Relaxed structures from a DFT study of S on P's site at the perfect screw dislocation in InP (F-43m)

They can include metastable forms and reference structures, such as a clean host or a free molecule. Learned potentials proposed many of the starting structures, and made any amorphous part.

The defect in the dipole's cell (In288P287S, charge +1), relaxed in r2SCAN:
576
Lattice="22.1075 -20.4519 2.0873 21.4886 20.4519 -2.0897 0 0 16.707" pbc="T T T"
In 31.32 10.648 -1.016
P 14.389 9.744 -0.834
P 28.893 9.859 -0.781
In 14.388 7.182 -0.716
In 16.799 10.6 -0.653
P 26.487 6.435 -0.574
P 21.651 9.802 -0.569
In 24.057 10.68 -0.604
P 16.797 13.159 -0.64
In 26.464 14.112 -0.639
P 19.253 6.371 -0.538
In 21.656 7.247 -0.509
P 24.055 13.236 -0.543
In 19.205 14.026 -0.529
In 19.281 3.82 -0.367
In 26.496 3.884 -0.388
P 19.182 16.581 -0.38
In 21.584 17.464 -0.342
P 21.479 20.01 -0.054
In 17.106 0.401 -0.034
In 42.342 0.414 -0.006
In 24.147 0.452 -0.008
P 14.775 -0.537 0.054
In 6.026 0.497 0.107
P 26.741 -3.811 0.434
In 14.701 -3.077 0.419
In 31.274 0.575 0.441
P 5.918 3.035 0.417
In 37.413 3.753 0.448
In 29.142 -2.931 0.553
P 12.35 -4.049 0.742
P 35.001 2.847 0.65
In 8.327 3.845 0.682
In 12.287 -6.566 0.822
P 8.329 6.412 0.787
P 31.633 -7.215 0.864
In 32.552 7.236 0.925
P 10.75 9.772 1.016
P 32.551 9.794 1.035
In 10.746 7.206 1.133
P 9.839 -7.248 1.187
In 34.034 -6.366 1.197
In 13.175 10.581 1.229
P 34.004 -3.769 1.273
P 30.114 6.503 1.277
In 27.686 10.717 1.335
P 13.232 2.887 1.382
In 30.128 3.973 1.37
P 15.615 6.337 1.406
P 18.018 9.76 1.449
P 27.695 13.275 1.418
In 15.588 13.99 1.445
P 11.158 -0.616 1.526
In 18.023 7.203 1.528
In 25.273 7.291 1.515
P 25.277 9.846 1.476
In 20.426 10.632 1.516
P 4.949 -3.783 1.637
In 36.449 -3.045 1.605
In 7.347 -2.877 1.562
In 15.627 3.778 1.584
P 22.872 6.407 1.59
P 20.42 13.189 1.556
In 22.826 14.065 1.56
P 27.749 3.017 1.679
P 22.797 16.617 1.726
P 20.494 2.964 1.757
In 22.889 3.854 1.759
P 36.317 -0.503 2.001
In 13.466 0.38 2.01
P 18.2 -0.469 2.129
P 25.351 -0.418 2.11
In 20.587 0.421 2.09
In 38.74 0.387 2.075
In 2.374 0.454 2.07
In 27.723 0.456 2.06
P 7.247 -0.357 2.168
P 20.799 -17.492 2.395
In 23.203 -16.605 2.408
P 23.097 -3.842 2.406
In 18.281 -3.019 2.396
P 15.884 -3.897 2.533
In 25.494 -2.959 2.47
P 38.661 2.923 2.494
In 4.715 3.872 2.522
P 23.177 -14.05 2.564
In 18.33 -13.264 2.605
In 25.586 -13.182 2.646
In 20.734 -9.83 2.617
P 20.725 -7.271 2.565
In 23.13 -6.397 2.576
P 15.917 -14.138 2.712
P 18.325 -10.704 2.67
P 25.586 -10.62 2.676
P 28.002 -7.186 2.73
In 15.894 -6.451 2.67
P 30.454 -3.758 2.725
In 11.041 -3.02 2.702
In 27.995 -9.748 2.82
P 9.554 3.12 2.842
In 33.791 3.801 2.849
In 13.488 -9.858 2.887
P 13.49 -7.305 2.925
In 30.422 -6.34 2.912
P 33.787 6.361 2.96
In 9.491 0.585 3.093
In 31.332 10.677 3.16
P 35.29 -7.314 3.257
In 8.629 -6.327 3.32
In 31.263 0.649 3.285
P 11.984 6.339 3.271
In 11.989 3.768 3.396
In 28.892 7.322 3.396
P 14.391 9.739 3.356
P 28.905 9.872 3.401
P 8.666 -3.755 3.517
In 32.848 -3.033 3.456
P 31.355 3.181 3.461
In 14.397 7.181 3.467
In 16.802 10.593 3.526
P 16.804 13.15 3.541
In 26.457 14.103 3.537
P 19.238 6.359 3.639
P 26.495 6.445 3.598
P 21.642 9.798 3.608
In 24.049 10.675 3.573
P 24.048 13.231 3.633
P 37.695 -3.906 3.663
P 16.851 2.921 3.727
In 26.514 3.891 3.738
In 21.643 7.241 3.666
In 19.209 14.025 3.651
In 40.093 -3.023 3.813
In 3.71 -2.95 3.769
In 19.256 3.802 3.812
P 19.19 16.58 3.804
In 21.588 17.469 3.842
P 24.12 3.007 3.861
P 40.019 -0.475 4.099
P 3.54 -0.416 4.145
P 21.497 20.015 4.141
P 21.816 -0.443 4.188
P 29.038 -0.347 4.172
In 16.896 0.384 4.152
In 35.319 0.394 4.218
In 42.408 0.418 4.153
In 5.912 0.454 4.239
In 24.188 0.463 4.178
P 14.46 -0.488 4.26
P 24.421 -17.454 4.478
In 19.581 -16.648 4.51
P 19.498 -3.875 4.493
In 21.893 -2.991 4.475
P 26.745 -3.788 4.598
In 14.637 -3.033 4.595
P 33.014 -0.633 4.649
P 5.942 3.015 4.594
In 37.464 3.788 4.641
P 19.554 -14.091 4.678
P 26.799 -14.025 4.741
In 21.962 -13.214 4.66
P 21.954 -10.655 4.708
P 17.117 -7.302 4.743
P 24.358 -7.223 4.683
In 19.52 -6.429 4.651
In 29.144 -2.89 4.69
In 14.721 -13.274 4.837
In 17.124 -9.857 4.773
In 24.364 -9.784 4.75
In 26.767 -6.352 4.783
P 35.062 2.896 4.831
In 29.207 -13.178 4.928
P 14.717 -10.723 4.932
P 29.207 -10.621 4.923
P 12.197 -3.777 4.893
In 8.325 3.957 4.903
P 31.637 -7.259 5.034
In 12.234 -6.369 4.992
P 8.313 6.489 4.976
In 32.554 7.235 5.096
In 31.63 -9.822 5.152
P 10.752 9.776 5.195
P 32.551 9.793 5.206
In 10.752 7.215 5.307
P 9.835 -7.211 5.369
In 34.091 -6.583 5.361
P 34.165 -4.059 5.4
In 13.183 10.553 5.438
P 30.119 6.493 5.468
In 27.677 10.708 5.513
P 13.213 2.825 5.597
In 30.093 3.957 5.556
P 15.605 6.315 5.594
P 18.015 9.753 5.631
P 27.677 13.261 5.6
In 15.598 13.969 5.633
In 7.367 -2.921 5.716
In 18.014 7.193 5.708
In 25.269 7.284 5.687
P 25.27 9.838 5.651
In 20.423 10.631 5.695
P 20.423 13.189 5.738
In 22.83 14.07 5.739
P 4.953 -3.796 5.811
In 36.516 -3.084 5.775
In 15.611 3.75 5.778
P 22.867 6.408 5.763
P 20.495 2.965 5.925
P 27.721 3.054 5.857
In 22.888 3.856 5.923
P 22.808 16.626 5.907
In 9.462 0.549 6.045
P 18.203 -0.478 6.223
P 36.578 -0.545 6.184
In 20.585 0.419 6.225
In 27.774 0.515 6.195
P 7.12 -0.415 6.297
P 25.408 -0.405 6.295
In 38.916 0.392 6.254
In 2.395 0.456 6.284
In 13.356 0.344 6.445
P 20.807 -17.491 6.571
In 23.207 -16.608 6.582
P 23.114 -3.83 6.592
In 18.27 -3.023 6.555
In 25.514 -2.953 6.648
P 23.181 -14.052 6.74
P 20.733 -7.26 6.75
P 15.875 -3.908 6.666
P 38.696 2.918 6.676
In 4.716 3.873 6.674
In 18.346 -13.244 6.787
In 25.588 -13.182 6.825
In 20.743 -9.818 6.799
In 15.893 -6.462 6.83
In 23.139 -6.388 6.756
P 15.936 -14.11 6.903
P 18.334 -10.688 6.856
P 25.579 -10.624 6.851
P 27.985 -7.215 6.897
P 30.408 -3.819 6.856
P 33.052 -0.686 6.883
In 13.486 -9.858 7.024
In 27.992 -9.777 6.989
P 13.48 -7.303 7.022
P 9.542 2.984 6.973
In 33.827 3.796 7.007
In 30.403 -6.389 7.07
In 11.044 -3.128 7.134
P 33.775 6.353 7.137
In 31.32 10.651 7.339
In 32.855 -3.217 7.38
P 11.968 6.338 7.447
P 35.305 -7.354 7.489
In 8.606 -6.349 7.512
P 11.152 -0.613 7.618
P 31.368 3.112 7.617
In 11.939 3.772 7.55
In 28.882 7.316 7.575
P 14.392 9.724 7.559
P 28.893 9.861 7.579
P 8.615 -3.792 7.731
In 14.389 7.167 7.655
In 16.802 10.585 7.712
P 16.804 13.142 7.735
In 26.461 14.113 7.72
In 31.14 0.634 7.819
P 19.249 6.374 7.818
P 26.483 6.445 7.778
In 21.653 7.25 7.845
P 21.647 9.805 7.787
In 24.055 10.681 7.751
P 24.051 13.237 7.814
In 19.208 14.019 7.835
P 37.71 -3.932 7.862
In 3.722 -2.934 7.945
P 16.885 2.932 7.91
In 26.482 3.897 7.929
In 40.099 -3.033 8.002
P 24.098 3.001 8.035
In 19.278 3.823 7.986
P 19.189 16.573 7.995
In 21.587 17.463 8.024
In 35.214 0.325 8.208
P 40.061 -0.489 8.322
P 3.626 -0.397 8.339
In 17.103 0.405 8.322
In 24.172 0.457 8.343
P 21.497 20.008 8.332
P 14.773 -0.535 8.409
P 21.783 -0.436 8.358
P 28.962 -0.424 8.387
In 42.426 0.42 8.353
In 6.026 0.498 8.462
In 21.882 -2.985 8.649
P 24.422 -17.449 8.658
In 19.604 -16.637 8.695
P 19.481 -3.865 8.666
In 21.971 -13.211 8.837
In 19.509 -6.422 8.828
P 26.754 -3.801 8.774
In 14.701 -3.075 8.774
P 5.919 3.037 8.772
In 37.428 3.737 8.806
P 19.565 -14.085 8.856
P 26.803 -14.022 8.919
P 21.96 -10.654 8.886
In 24.368 -9.786 8.93
P 17.101 -7.291 8.923
P 24.36 -7.226 8.861
In 29.179 -2.981 8.89
In 14.71 -13.255 9.02
In 17.11 -9.85 8.954
In 26.77 -6.365 8.957
P 35.014 2.818 8.995
In 8.327 3.848 9.037
In 29.205 -13.157 9.139
P 14.692 -10.694 9.109
P 29.208 -10.604 9.111
P 12.35 -4.047 9.097
P 8.329 6.415 9.142
P 31.633 -7.244 9.207
In 12.287 -6.564 9.177
In 31.635 -9.809 9.331
In 32.554 7.227 9.281
P 10.748 9.779 9.374
P 32.548 9.785 9.387
P 9.838 -7.245 9.542
In 34.063 -6.475 9.52
P 34.076 -3.925 9.528
In 10.746 7.212 9.489
P 30.12 6.468 9.631
In 13.167 10.598 9.609
P 13.232 2.889 9.74
In 30.076 3.935 9.746
In 27.687 10.712 9.696
P 15.615 6.338 9.778
P 18.019 9.758 9.817
P 25.276 9.845 9.83
P 27.696 13.27 9.774
In 15.581 13.995 9.806
In 36.475 -3.058 9.92
In 7.345 -2.875 9.919
P 11.154 -0.615 9.881
In 15.627 3.78 9.946
P 22.87 6.407 9.943
In 18.023 7.202 9.89
In 25.27 7.29 9.871
In 20.426 10.631 9.876
P 20.419 13.186 9.922
In 22.824 14.064 9.92
P 4.947 -3.782 9.997
P 27.704 3.038 10.028
P 20.493 2.963 10.107
In 22.886 3.854 10.109
P 22.795 16.616 10.092
P 36.427 -0.523 10.293
In 13.462 0.381 10.366
In 20.591 0.42 10.44
In 38.806 0.37 10.4
In 2.387 0.456 10.439
In 27.738 0.511 10.427
P 18.203 -0.47 10.48
P 7.243 -0.354 10.527
P 25.385 -0.42 10.463
P 20.818 -17.488 10.757
In 23.216 -16.598 10.767
P 23.111 -3.837 10.76
In 18.283 -3.02 10.75
In 25.515 -2.967 10.824
P 23.183 -14.045 10.921
P 20.728 -7.269 10.919
In 23.135 -6.395 10.93
P 15.885 -3.898 10.887
P 38.663 2.904 10.854
In 4.721 3.878 10.879
In 18.331 -13.265 10.961
In 25.59 -13.18 11.002
P 18.326 -10.705 11.025
P 25.585 -10.62 11.03
In 20.735 -9.828 10.973
In 15.893 -6.453 11.025
P 33.031 -0.459 11.028
P 15.918 -14.148 11.067
P 27.995 -7.192 11.079
P 30.429 -3.791 11.058
In 11.04 -3.02 11.056
In 13.486 -9.862 11.243
In 27.993 -9.752 11.17
P 9.555 3.125 11.197
In 33.784 3.768 11.195
P 13.489 -7.308 11.28
In 30.418 -6.363 11.251
P 33.769 6.332 11.314
In 9.489 0.589 11.447
In 32.832 -2.947 11.519
In 31.329 10.667 11.515
P 35.275 -7.293 11.649
P 11.984 6.348 11.628
In 8.628 -6.329 11.675
P 14.383 9.766 11.732
P 31.328 3.131 11.82
In 11.99 3.776 11.752
In 14.392 7.201 11.832
In 28.901 7.29 11.762
P 28.907 9.847 11.755
P 8.666 -3.757 11.871
In 16.799 10.605 11.888
In 24.051 10.671 11.929
P 16.79 13.164 11.909
In 26.458 14.102 11.89
P 37.668 -3.903 12.025
P 19.242 6.355 11.996
P 26.492 6.444 11.954
In 21.645 7.237 12.023
P 21.645 9.793 11.964
P 24.051 13.227 11.988
In 19.2 14.029 12.013
In 3.706 -2.948 12.13
In 31.136 0.641 12.089
P 16.854 2.917 12.082
In 26.491 3.897 12.121
In 40.069 -3.029 12.174
P 24.108 2.998 12.212
In 19.259 3.799 12.167
P 19.168 16.584 12.17
In 21.57 17.467 12.202
In 35.073 0.358 12.376
P 39.997 -0.482 12.478
P 3.541 -0.415 12.516
P 21.82 -0.448 12.534
In 16.896 0.38 12.504
In 42.387 0.413 12.527
In 24.195 0.455 12.532
P 21.471 20.012 12.515
P 14.46 -0.49 12.612
P 28.934 -0.407 12.582
In 5.912 0.457 12.602
P 24.428 -17.45 12.837
P 19.5 -3.88 12.845
In 21.896 -2.996 12.829
In 19.576 -16.65 12.867
In 14.635 -3.036 12.949
P 19.552 -14.094 13.033
In 21.961 -13.215 13.015
P 24.356 -7.227 13.039
In 19.518 -6.434 13.005
P 26.746 -3.8 12.962
P 5.947 3.02 12.951
In 37.402 3.743 12.987
P 26.805 -14.018 13.096
P 21.952 -10.657 13.064
In 17.116 -9.867 13.128
In 24.363 -9.787 13.106
P 17.114 -7.31 13.097
In 26.766 -6.362 13.139
In 29.163 -2.957 13.07
In 14.708 -13.295 13.191
P 12.196 -3.781 13.246
P 34.992 2.844 13.195
In 29.213 -13.164 13.283
P 14.709 -10.74 13.285
P 29.214 -10.605 13.276
In 12.231 -6.374 13.346
In 8.329 3.967 13.258
P 8.319 6.501 13.331
P 31.632 -7.224 13.388
In 31.636 -9.791 13.506
In 32.545 7.214 13.458
P 10.751 9.804 13.549
P 32.545 9.776 13.559
P 9.833 -7.219 13.722
In 34.046 -6.399 13.686
P 34.036 -3.831 13.675
In 10.757 7.237 13.661
P 30.121 6.435 13.83
In 13.159 10.65 13.783
P 13.215 2.826 13.949
P 15.609 6.315 13.944
In 27.679 10.703 13.861
P 27.679 13.256 13.95
In 30.089 3.886 13.995
In 25.27 7.279 14.049
P 18.019 9.754 13.984
P 25.273 9.834 14.005
In 20.426 10.63 14.049
In 15.569 14.016 13.982
In 36.445 -3.037 14.101
In 7.369 -2.921 14.069
In 15.614 3.749 14.13
P 22.869 6.401 14.117
In 18.017 7.194 14.062
P 20.425 13.188 14.089
In 22.831 14.068 14.091
P 4.956 -3.798 14.165
P 27.696 3.034 14.22
P 20.497 2.96 14.279
In 22.891 3.85 14.285
P 22.809 16.623 14.255
P 36.357 -0.492 14.44
In 9.466 0.552 14.399
P 18.202 -0.485 14.572
In 20.584 0.413 14.572
In 38.759 0.378 14.569
In 2.375 0.455 14.648
In 27.755 0.51 14.641
P 7.126 -0.415 14.653
P 25.385 -0.411 14.656
In 13.358 0.343 14.798
P 20.802 -17.493 14.928
In 23.203 -16.608 14.937
P 23.111 -3.838 14.947
In 18.268 -3.029 14.906
P 15.873 -3.914 15.018
In 25.511 -2.955 15.011
P 38.658 2.91 15.024
In 4.715 3.875 15.028
P 23.183 -14.052 15.094
In 18.324 -13.264 15.139
P 20.728 -7.269 15.104
In 23.134 -6.395 15.112
In 25.59 -13.178 15.179
P 18.324 -10.704 15.209
P 25.586 -10.619 15.205
In 20.733 -9.828 15.154
In 15.889 -6.468 15.182
P 15.914 -14.145 15.254
In 28 -9.763 15.344
P 27.997 -7.198 15.256
P 30.419 -3.775 15.252
P 9.545 2.988 15.325
In 13.48 -9.869 15.378
P 13.476 -7.313 15.375
In 30.414 -6.352 15.433
In 33.724 3.764 15.389
In 11.046 -3.129 15.487
P 33.763 6.333 15.497
S 32.975 -0.51 15.654
P 35.248 -7.228 15.83
In 32.84 -3.044 15.769
P 11.97 6.344 15.795
In 8.607 -6.352 15.864
In 11.942 3.776 15.901
In 28.883 7.314 15.92
P 11.154 -0.614 15.971
P 31.34 2.953 16.017
P 8.617 -3.795 16.083
P 37.645 -3.878 16.206
In 3.722 -2.936 16.295
P 16.888 2.927 16.261
In 40.054 -3.019 16.354
P 24.102 2.998 16.395
In 35.194 0.367 16.592
P 39.941 -0.473 16.659
P 3.626 -0.399 16.689
P 21.762 -0.442 16.712
P 28.959 -0.416 16.727
P 24.418 -17.449 17.012
In 19.573 -16.65 17.041
P 19.474 -3.871 17.019
In 21.873 -2.99 17.001
P 19.552 -14.096 17.206
In 21.961 -13.22 17.187
P 21.955 -10.662 17.238
P 24.357 -7.233 17.216
In 19.503 -6.428 17.181
P 26.805 -14.019 17.273
In 17.102 -9.858 17.306
In 24.364 -9.792 17.283
P 17.096 -7.298 17.276
In 26.765 -6.368 17.317
In 14.693 -13.271 17.368
In 29.208 -13.149 17.493
P 14.685 -10.706 17.461
P 29.214 -10.592 17.466
In 31.639 -9.788 17.69
